compound & symmetry & system & theory & result \\
\hline
Ga$_4$TeSe$_2$S & P3m1 & -1.2% biaxial strain in the (0001) plane & PBE+D3(BJ) & a-axis lattice constant 3.767 Å; lattice parameter c 16.02 Å; D$_{calc}$ 5.032 g cm⁻³; avg. NN distance r$_{NN}$ 2.458 Å; minimum first-shell distance around S 2.397 Å; maximum first-shell S–neighbour separation r$_{max}$ 2.397 Å \\
MgVGa$_2$ & P$\bar{4}$3m & - & DFT (PBE) & a-axis lattice constant 6.573 Å \\